First-principles data

Calculations on Ta substituting for Si at the Si core of a 90° Shockley partial in SiC (No. 216) (Burgers vector 1/6⟨112⟩, line along ⟨110⟩, glide plane (111), core structure: glide set, with the double-period reconstruction, one defect per 12.3 Å of line) with r2SCAN meta-GGA yield a distance from Ta to its nearest atom (in the bulk, charge +1) of 2.02 Å and a Löwdin charge of Ta (in the bulk, charge +1) of 1.25 e.